crystal, space group, method, remark, result
rhombohedral HfNi₂GeO₆, "R3, no. 146", r2SCAN+U shifted to the HSE06 gap, -, long-wavelength index of refraction 2.02; optical permittivity ε_opt 4.07; real refractive index (589 nm) 2.05; static electronic birefringence 0.016; birefringence at 589 nm 0.016; Abbe number Vd 41
hexagonal GaTaTiN, "P6̄m2, no. 187", DFT-r2SCAN, "metallic, and in good metals electrons carry most of the heat", Pugh ratio (K/G) 1.84; longitudinal wave velocity 5.91 km s⁻¹; transverse elastic wave velocity vt 3.32 km s⁻¹; Debye velocity 3.69 km s⁻¹; θD 464 K; glass limit of κ_lat 1.2 W/(m·K)
tetragonal Be₂Rh₂Li, "P4/mbm, no. 127", DFT-r2SCAN, -, wavelength of the reflectance dip 500 nm; R at the reflectance dip 45 %
monoclinic BiMgO₅P, "P2₁/c, no. 14", r2SCAN + SOC, -, valence-band spin splitting Δv 0.00 meV; valence-band spin-splitting coefficient α 0.00 eV Å; conduction-band spin splitting 0.00 meV; linear spin-splitting coefficient of the conduction band 0.00 eV Å
Ce2PbAt2, P-3m1, r2SCAN+rVV10, -, formation enthalpy -1.10 eV per atom
monoclinic Al₇Mn₅Y, "Cm, no. 8", DFT-r2SCAN, -, G-modulus 70.3 GPa; elastic modulus 167 GPa; Poisson's coefficient ν 0.18; theoretical density 4.52 g/cc; bulk modulus 87.7 GPa; universal elastic anisotropy index 0.20
monoclinic potassium tetraiodoaurate (KAuI₄), "P2₁/c, no. 14", r2SCAN+rVV10, -, pressure derivative of the band gap -33.9 meV/GPa; theoretical ∂Eg/∂(ln V) 0.49 eV; theoretical hydrostatic deformation potential of the lowest direct gap (dE/d ln V) 0.16 eV; bulk modulus 14.6 GPa
tetragonal ZnRu₅Zr₂B₂, "P4/mbm, no. 127", DFT-r2SCAN, -, ε2^inter(0.5 eV) 58; ε2^inter(0.75 eV) 36; ε2^inter(1 eV) 33; ε2^inter(1.25 eV) 30; ε2^inter(1.5 eV) 24; ε2^inter(2 eV) 19
tetragonal In₇PdSr₂, "P4̄m2, no. 115", DFT-r2SCAN, -, formation enthalpy -0.46 eV per atom
monoclinic Sc₂YRb₃Se₆, "C2/m, no. 12", r2SCAN+rVV10, -, Rb 4p orbital occupancy per atom 6.0; Rb 4p-band center vs. VBM (occupied states) -10.81 eV; Y 4d orbital occupancy per atom 1.8; Sc 3d orbital occupancy per atom 1.6; Se 4p orbital occupancy per atom 4.9; Se 4p-band center vs. VBM (occupied states) -1.77 eV
orthorhombic ordered TiI₀.₅Br₁.₅, "Pmn2₁, no. 31", r2SCAN+U+rVV10, -, net spin moment 0.00 μB/atom
monoclinic yttrium sulfide (Y₂S₃), "C2/m, no. 12", r2SCAN+rVV10, -, stiffness matrix element C44 36.5 GPa; stiffness matrix element C55 37.2 GPa; stiffness matrix element C66 35.3 GPa; stiffness matrix element C15 -6.3 GPa; stiffness matrix element C25 7.5 GPa; stiffness matrix element C35 0.9 GPa